Simulation summary

crystal, space group, method, remark, result
GaAl3P3Sb, P3m1, GFN1-xTB (tight binding), without LO-TO splitting, highest optical phonon frequency at Γ 448 cm-1
Ga2SeSTe, Cc, PBEsol, -, E_form -0.52 eV atom⁻¹